* sample 22 of the Si/amorphous Ti$_{0.50}$Si$_{0.50}$ junction with Si replaced by Se at site 10 of the film (neighbour shell of 7 Ti and 2 Si): PET-MAD (a learned potential, unrelaxed) segregation energy relative to the bulk -1.58 eV